Al2AuTh (space group Cmcm, No. 63), spin-orbit: if heavy; the Boltzmann equation for a metal (on r²SCAN's electron-phonon coupling, with PBEsol's spin-orbit correction); ρ_ph(300 K): 73.82 μΩ·cm; ρ_ph(300 K) along the best-conducting direction (r2SCAN, SOC-corrected where applicable): 54.28 μΩ·cm; ρ_max/ρ_min over directions (r2SCAN, SOC-corrected where applicable): 1.79; r2SCAN electron mean free path at 300 K, including any spin-orbit correction: 3.8 nm; τ_Drude (300 K, r2SCAN, SOC-corrected where applicable): 6.5 fs; 300 K resistivity of 8-nm-wide square nanowires from r2SCAN, corrected for spin-orbit interaction where applicable: 75.6 μΩ·cm
Zr2HfN3 (space group P-3m1, No. 164), spin-orbit: if heavy; the Boltzmann equation for a metal (on r²SCAN's electron-phonon coupling, with PBEsol's spin-orbit correction); ρ_ph(300 K): 17.49 μΩ·cm; ρ_ph(300 K) along the best-conducting direction (r2SCAN, SOC-corrected where applicable): 17.09 μΩ·cm; ρ_max/ρ_min over directions (r2SCAN, SOC-corrected where applicable): 1.07; r2SCAN electron mean free path at 300 K, including any spin-orbit correction: 4.5 nm; τ_Drude (300 K, r2SCAN, SOC-corrected where applicable): 4.3 fs; 300 K resistivity of 8-nm-wide square nanowires from r2SCAN, corrected for spin-orbit interaction where applicable: 25.9 μΩ·cm
TaNbC2 (space group R-3m), spin-orbit: if heavy; the Boltzmann equation for a metal (on r²SCAN's electron-phonon coupling, with PBEsol's spin-orbit correction); ρ_ph(300 K): 23.18 μΩ·cm; ρ_ph(300 K) along the best-conducting direction (r2SCAN, SOC-corrected where applicable): 22.24 μΩ·cm; ρ_max/ρ_min over directions (r2SCAN, SOC-corrected where applicable): 1.14; r2SCAN electron mean free path at 300 K, including any spin-orbit correction: 3.6 nm; τ_Drude (300 K, r2SCAN, SOC-corrected where applicable): 4.0 fs; 300 K resistivity of 8-nm-wide square nanowires from r2SCAN, corrected for spin-orbit interaction where applicable: 31.6 μΩ·cm
AlCo3Fe2 (space group P-3m1, No. 164); phonons alone in PBEsol, with the spins held in order, at 300 K; ρ_ph(300 K): 5.15 μΩ·cm; mean free path of conduction electrons at 300 K limited by lattice vibrations alone: 27.5 nm
Ni7Fe (space group Fm-3m, No. 225); phonons alone in PBEsol, with the spins held in order, at 300 K; ρ_ph(300 K): 2.03 μΩ·cm; mean free path of conduction electrons at 300 K limited by lattice vibrations alone: 66.4 nm
ZnNiY2Si2 (space group P-6m2, No. 187), spin-orbit: if heavy; phonons alone in r²SCAN, at 300 K; ρ_ph(300 K): 71.14 μΩ·cm; r2SCAN electron mean free path at 300 K, including any spin-orbit correction: 3.8 nm
BeCu8 (space group I4/mmm, No. 139), spin-orbit: if heavy; phonons alone in r²SCAN, at 300 K; ρ_ph(300 K): 3.11 μΩ·cm; r2SCAN electron mean free path at 300 K, including any spin-orbit correction: 27.2 nm
AlRh2Ca2 (space group C2/c, No. 15), spin-orbit: if heavy; phonons alone in r²SCAN, at 300 K; ρ_ph(300 K): 22.22 μΩ·cm; electron mean free path at 300 K: 10.2 nm
InZr4Ge7 (space group Pmm2, No. 25), spin-orbit: if heavy; phonons alone in r²SCAN, at 300 K; ρ_ph(300 K): 31.62 μΩ·cm; r2SCAN electron mean free path at 300 K, including any spin-orbit correction: 10.7 nm
AlNi2Si3 (space group P-4m2, No. 115), spin-orbit: if heavy; phonons alone in r²SCAN, at 300 K; ρ_ph(300 K): 5.48 μΩ·cm; electron mean free path at 300 K: 28.0 nm
SrLa4Te5 (space group I4/m), spin-orbit: if heavy; the Boltzmann equation for a metal (on r²SCAN's electron-phonon coupling, with PBEsol's spin-orbit correction); ρ_ph(300 K): 35.21 μΩ·cm; ρ_ph(300 K) along the best-conducting direction (r2SCAN, SOC-corrected where applicable): 28.51 μΩ·cm; ρ_max/ρ_min over directions (r2SCAN, SOC-corrected where applicable): 1.40; r2SCAN electron mean free path at 300 K, including any spin-orbit correction: 5.9 nm; τ_Drude (300 K, r2SCAN, SOC-corrected where applicable): 9.1 fs; 300 K resistivity of 8-nm-wide square nanowires from r2SCAN, corrected for spin-orbit interaction where applicable: 40.2 μΩ·cm
Al3ZnMg2 (space group P63/mmc, No. 194), spin-orbit: if heavy; phonons alone in r²SCAN, at 300 K; ρ_ph(300 K): 10.78 μΩ·cm; r2SCAN electron mean free path at 300 K, including any spin-orbit correction: 10.0 nm
GaTi4C3 MAX phase, spin-orbit: if heavy; phonons alone in r²SCAN, at 300 K; ρ_ph(300 K): 19.20 μΩ·cm; r2SCAN electron mean free path at 300 K, including any spin-orbit correction: 13.4 nm
ZrTa3C4 (space group Cmmm), spin-orbit: if heavy; the Boltzmann equation for a metal (on r²SCAN's electron-phonon coupling, with PBEsol's spin-orbit correction); ρ_ph(300 K): 22.90 μΩ·cm; ρ_ph(300 K) along the best-conducting direction (r2SCAN, SOC-corrected where applicable): 22.39 μΩ·cm; ρ_max/ρ_min over directions (r2SCAN, SOC-corrected where applicable): 1.05; r2SCAN electron mean free path at 300 K, including any spin-orbit correction: 4.4 nm; τ_Drude (300 K, r2SCAN, SOC-corrected where applicable): 5.0 fs; 300 K resistivity of 8-nm-wide square nanowires from r2SCAN, corrected for spin-orbit interaction where applicable: 27.2 μΩ·cm
Cd2Pd15La2 (space group R-3m, No. 166), spin-orbit: if heavy; phonons alone in r²SCAN, at 300 K; ρ_ph(300 K): 68.94 μΩ·cm; electron mean free path at 300 K: 3.8 nm
Hg2Yb (space group P6/mmm, No. 191); the Boltzmann equation for a metal (on r²SCAN's electron-phonon coupling, with PBEsol's spin-orbit correction); ρ_ph(300 K): 25.84 μΩ·cm